Simulation summary

Calculations on tetragonal VMo₂N₂ (I4/mmm, No. 139) with DFT-PBE yield a modulus of rigidity (G) of 148 GPa and a Young's modulus E of 382 GPa.
With DFT-r2SCAN, we obtain for cubic ZrNi₄Sb (F4̄3m, No. 216) a modulus of rigidity (G) of 59 GPa and a Young's modulus E of 160 GPa.
With r2SCAN+U, we obtain for CoNbO4 (I41md) a modulus of rigidity (G) of 111 GPa and a Young's modulus E of 288 GPa.
Calculations on CoSiSe (P21/c) with DFT-r2SCAN yield a modulus of rigidity (G) of 98 GPa and a Young's modulus E of 237 GPa.
Calculations on orthorhombic ScGa₂ (Imma, No. 74) with DFT-r2SCAN yield a modulus of rigidity (G) of 55 GPa and a Young's modulus E of 137 GPa.
Calculations on rhombohedral Sr₂NI (strontium nitride iodide) (R3̄m, No. 166) (spin polarization neglected) with r2SCAN+rVV10 yield a modulus of rigidity (G) of 30 GPa and a Young's modulus E of 74 GPa.
With r2SCAN+rVV10, we obtain for CuScSe2 (P3m1) a modulus of rigidity (G) of 32 GPa and a Young's modulus E of 84 GPa.
In the lab, CaZrO3 (Pnma) shows a Young's modulus of 180 GPa (ceramic). Calculations on rhombohedral CaZrO₃ (calcium zirconate) (R3̄, No. 148) with DFT-r2SCAN yield a modulus of rigidity (G) of 63 GPa and a Young's modulus E of 163 GPa.